Computed values

VASP (PBE) gives the NV⁻ center in diamond under (+0.8, +2, 0)% strain a zero-field splitting D of 2746 MHz and a dipolar coupling b of ¹³C at C1 of 26.3 MHz.
PBE spin-spin tensor gives the NV⁻ center in 3C-SiC with one side and two back Sn atoms under (+2, +2, −1)% strain a zero-field splitting D of 1426 MHz.
VASP (HSE06) gives 3C-SiC:ClV⁺ with back C and strain (%) = (−1.3, −1.3, 0) a zero-field splitting D of 2664 MHz, a rhombic splitting E of 572 MHz, a contact coupling a of ¹³C at C1 of 60.5 MHz and a dipolar coupling b of ¹³C at C1 of 30.8 MHz.